DFT results

ordered PbTe0.75S0.25 in Pm-3m | PBE (remark: doubtful: the cell and its end members may not have kept one structure) | ΔH_mix relative to PbS (Fm-3m) and PbTe (Fm-3m) 58.63 meV atom⁻¹